When the (221) surface of LiAl31 (space group Pm-3m) is calculated with DFT-r2SCAN, the surface energy per unit area is 1.04 J m-2.